{"formula": "Zr4CAs4", "sg": "I4/mmm", "xc": "PET-OMAD-S (machine-learned potential)", "remark": "without LO-TO splitting", "highest zone-center phonon frequency [cm-1]": 330}
{"formula": "AuInSn2", "sg": "P4mm", "xc": "PBEsol", "remark": "without LO-TO splitting", "highest zone-center phonon frequency [cm-1]": 116}
{"formula": "Zn2SSe", "sg": "P-4m2", "case": "-1.2% uniaxial strain along [001]", "xc": "PBE", "remark": "without LO-TO splitting", "highest zone-center phonon frequency [cm-1]": 271}
{"formula": "ordered Mg0.5Zn0.5O", "sg": "Pmn2_1", "case": "under uniaxial strain of -3% in the [010] direction, other dimensions fixed", "xc": "revPBE+D3", "remark": "without LO-TO splitting", "highest zone-center phonon frequency [cm-1]": 568}
{"formula": "HfRuSi", "sg": "F-43m", "case": "keeping the HfCoSi lattice", "xc": "PBEsol", "remark": "without LO-TO splitting", "highest zone-center phonon frequency [cm-1]": 318}
{"formula": "WP", "sg": "P-6m2", "xc": "PBEsol", "remark": "without LO-TO splitting", "highest zone-center phonon frequency [cm-1]": 401}
{"formula": "Zn3NCl3", "sg": "Pm-3m", "xc": "PET-OMat-S (machine-learned potential)", "remark": "without LO-TO splitting", "highest zone-center phonon frequency [cm-1]": 287}
{"formula": "ScLuO3", "sg": "P3m1", "xc": "PBEsol", "remark": "without LO-TO splitting", "highest zone-center phonon frequency [cm-1]": 550}
{"formula": "fct CoPt", "xc": "CHGNet 0.3.0 (machine-learned potential)", "remark": "without LO-TO splitting", "highest zone-center phonon frequency [cm-1]": 146}
{"formula": "CuGaSTe", "sg": "R3m", "case": "-2% strain applied along the [0001] axis", "xc": "PET-MAD-S 1.6 (machine-learned potential)", "remark": "without LO-TO splitting", "highest zone-center phonon frequency [cm-1]": 390}
{"formula": "rock-salt LaSb", "sg": "Fm-3m", "xc": "PBE", "remark": "without LO-TO splitting", "highest zone-center phonon frequency [cm-1]": 123}
{"formula": "SrMnTiSe4", "sg": "Imma", "xc": "PET-OMat-S (machine-learned potential)", "remark": "without LO-TO splitting", "highest zone-center phonon frequency [cm-1]": 233}